compound & symmetry & functional & enthalpy of formation [eV/atom] \\
\hline
Na$_{2}$PbCl$_{6}$ (sodium hexachloroplumbate) & P-31m & r2SCAN+rVV10 & -1.43 \\
Cs$_{3}$Pb$_{2}$I$_{3}$Cl$_{4}$ & I4/mmm & r2SCAN+rVV10 & -1.64 \\
TlLu2CuTe4 & R3m & r2SCAN+rVV10 & -1.05 \\
LiCdIn & Pmma & r2SCAN & -0.25 \\
PbBi$_{2}$Po$_{2}$Te$_{2}$ & R-3m & r2SCAN+rVV10 & -0.29 \\
Cu3In & Fm-3m & r2SCAN & 0.02 \\
RbScO$_{2}$ & P6$_{3}$/mmc & r2SCAN & -2.94 \\
Ca$_{3}$Ir$_{2}$PtSn$_{3}$ & P-62m & r2SCAN & -0.69 \\
(NF$_{3}$)(CF$_{4}$) & R3m & rev-vdW-DF2 & -1.29 \\
Ir$_{2}$FeAl & Fm-3m & r2SCAN & -0.61 \\
NbTe$_{4}$I & P-1 & r2SCAN+D4 & -0.38 \\
KClO$_{2}$ (potassium chlorite) & Cmcm & r2SCAN & -0.77 \\
YSeCl & Pmmn & r2SCAN+D4 & -2.41 \\
AgCuS (silver copper sulfide) & Cmme & r2SCAN & -0.16 \\
Sn(NH$_{3}$)$_{2}$Br$_{2}$ & C2/m & r2SCAN+rVV10 & -0.52 \\
TiNb$_{11}$CuSn$_{3}$ & Pmm2 & r2SCAN & -0.14 \\